First-principles data

An Ir_{Ge} center in hexagonal Mn₃Ge (1 out of 6) was studied in DFT-HSE06, where its N(E) within ~0.4 eV of E_F equals 0.445 states/eV per atom, its spin polarization near E_F equals -39.40 %, its total spin magnetic moment of the cell equals 71.45 Bohr magnetons and its maximum spin magnetic moment on a single atom equals 4.063 Bohr magnetons.